Computed values

With HSE06, we obtain for a nearest-neighbor Mg_B–C_B pair in h-BN in No. 194 (at the measured lattice, charge -1, spin 1/2, about C1 symmetry, nucleus: C with 3 N at 1.33 to 1.43 Å, part of the defect and with the most spin) (remark: this charge is never the stable one) a ¹³C hyperfine tensor eigenvalue with the smallest absolute value of 30.2 MHz, a ¹³C hyperfine tensor eigenvalue with the second-largest absolute value of 30.6 MHz, an A(¹³C) principal value (largest in magnitude) of 198 MHz and a core-polarization contribution to the ¹³C isotropic hyperfine coupling constant of -68.1 MHz.
With HSE06, we obtain for a Zn_Si center in beta-SiC (3C polytype, charge -1, spin 1/2, about C3v symmetry, nucleus: C with 3 Si at 1.86 Å and 1 Zn at 2.19 Å, with the most spin) a ¹³C hyperfine tensor eigenvalue with the smallest absolute value of 7.39 MHz, a ¹³C hyperfine tensor eigenvalue with the second-largest absolute value of 7.39 MHz, an A(¹³C) principal value (largest in magnitude) of 151 MHz and a core-polarization contribution to the ¹³C isotropic hyperfine coupling constant of -55.3 MHz.
Calculations on a nearest-neighbor Mg_C–B_C pair in diamond (C) (charge 0, spin 1/2, about Cs symmetry, nucleus: C with 4 C at 1.48 to 1.55 Å, 1.48 Å from the atom with the most spin) with HSE06 yield a ¹³C hyperfine tensor eigenvalue with the smallest absolute value of -14.5 MHz, a ¹³C hyperfine tensor eigenvalue with the second-largest absolute value of -17.9 MHz, an A(¹³C) principal value (largest in magnitude) of -19.6 MHz and a core-polarization contribution to the ¹³C isotropic hyperfine coupling constant of 1.02 MHz.